First-principles data

ωB97X-D3(BJ) gives gaseous HfF2(NH2)⁺ (singlet, cation of: amidodifluorohafnium) a distance from central Hf to ligand F of 1.865 Å, a Hf–N separation of 1.957 Å, a θ(F–Hf–F) of 118 degrees and a bond angle ∠(F–Hf–N) of 110 degrees.